DFT results

* Sc3Au2Al3 (P-62m): DFT (r2SCAN) Sc 3d PDOS per atom integrated over occupied states 1.9, scandium 3d band centre (filled states only, Fermi level at zero) -2.23 eV, Au 5d PDOS per atom integrated over occupied states 9.5, gold 5d band centre (filled states only, Fermi level at zero) -5.72 eV, Al 3p PDOS per atom integrated over occupied states 2.5, aluminum 3p band centre (filled states only, Fermi level at zero) -2.68 eV
* CsNaMnCl6 (#149): r2SCAN+U+rVV10 average Bader charge of Cs 0.90 e, average Bader charge of Na 0.88 e, average Bader charge of Mn 1.68 e, average Bader charge of Cl -0.58 e
* TiMnCo2Ir2Ga2 (#115): DFT (r2SCAN) C11 346 GPa, C12 94.7 GPa, C13 176 GPa, C33 268 GPa, C44 132 GPa, C66 51.4 GPa
* LiTlReBr6 (#163): r2SCAN+rVV10 valence-band hole effective mass within the ab plane 3.1 m₀, hole effective mass along [001] 2.6 m₀